Calculated properties

1. Al2O3(0001) (α phase, clean surface), surface Al atom (bonded to 3 O, and to N of the adsorbate; 0.3 Å above the adsorbate-free surface's top heavy atom) beside intact adsorbed NH3, coverage 0.73 × 10¹⁴ cm⁻²: r²SCAN on r²SCAN+rVV10 geometries Bader charge of Al (ground state) 2.47 e, Bader charge of Al (with the core hole, counting its charge) 2.95 e
2. self-trapped holes (peroxide, charge state +2) in amorphous Ga-Zn-O (Ga:Zn = 1:5), VBM-site average: HSE06 (relaxed in HSE06) (remark: a learned potential made the glass; not checked against measurements, and a related check on crystals missed) effective correlation energy U -0.64 eV
3. gaseous ZnEt(NMe2)⁻, doublet, anion of: (dimethylamido)(ethyl)zinc: ωB97X-D3(BJ) (remark: the ion is at best metastable) Hirshfeld charge on the Zn atom -0.01 e, Hirshfeld charge on the ethyl ligand -0.44 e, Hirshfeld charge on the dimethylamido ligand -0.55 e, Hirshfeld spin population on the Zn atom 0.73, Hirshfeld spin population on the ethyl ligand 0.15, Hirshfeld spin population on the dimethylamido ligand 0.12
4. amorphous WO3 with 4.1 OH per nm² (a model of tungsten's native oxide) versus methylated amorphous SiO2 (a model of SiOCH), with 2.8 Si-CH3 and 1.4 OH per nm², initial uptake of bis(ethylcyclopentadienyl)ruthenium after the inhibitor trimethoxy(propyl)silane (100 Pa; a layer with a one-molecule gap in each cell wherever it stays), partial pressure of the precursor: 10 Pa: transition-state theory on HSE06-D3(BJ)//r²SCAN+rVV10 (no better than guessing on published processes) (remark: r2SCAN+rVV10 missed its lab check on sticking probabilities; first steps on ideal surfaces, not a film's selectivity; one patch of a glass that a learned potential made; the limits are for a further step that takes 1 s or no time; the slab may have a lower form; this approach missed its lab check on selectivity; uptake on SiOCH may be too high; uptake on oxidised W is rough) lower limit of log10 of the uptake rate on oxidised W over that on SiOCH (150 °C) 9.5, upper limit of log10 of the uptake rate on oxidised W over that on SiOCH (150 °C) 12.8